Simulation summary

| crystal | space group | case | theory | lattice constant a [Å] | unit cell dimension c [Å] | density [g/cm³] | ⟨dNN⟩ [Å] | distance from carbon to the closest atom in its first coordination shell [Å] | longest C bond length in the first coordination shell [Å] |
|---|---|---|---|---|---|---|---|---|---|
| TaSi2CGe2 | No. 156 | (0001)-plane biaxial strain: -4.5% | PBE | 3.378 | 20.50 | 6.463 | 2.160 | 1.924 | 2.059 |